* Fe3Co2Ir2Cu (space group P4mm), 1 + 1 superlattice: PBEsol volume 11.9 Å³/atom
* TaRuSi (space group P-6m2): HSE06 (remark: doubtful: it includes the strain energy of another functional's geometry) energy of formation -0.67 eV/atom
* monoclinic Pd₄Al₃Ga₃ (space group P2/m, monoclinic), 1 + 1 superlattice: PET-OMat-S (machine-learned potential) energy of formation -0.64 eV/atom
* orthorhombic Zn₄TeSSe₂ (space group P222₁, orthorhombic), 2 + 2 superlattice: MS0 hole mass (harmonic mean over directions) 0.292 m_e
* rhombohedral TiVN₂ (space group R-3m, rhombohedral), 4 + 4 superlattice: r²SCAN density 5.797 g/cm³, mean distance to the nearest neighbour 2.079 Å, lattice constant a 2.954 Å, lattice constant c 57.68 Å, mean distance from Ti to its 6 nearest neighbours 2.105 Å, mean distance from V to its 6 nearest neighbours 2.069 Å
* cubic CdAlPd₂ (space group Fm-3m, cubic): PET-MAD-S 1.6 (machine-learned potential) bulk modulus 139 GPa
* monoclinic TaNb₂In (space group P2/c, monoclinic), 2 + 2 superlattice: SevenNet-l3i5 (machine-learned potential) volume 19.8 Å³/atom
* orthorhombic Zr₄RuRh₃ (space group Amm2, orthorhombic): HSE06 theoretical band gap 0.00 eV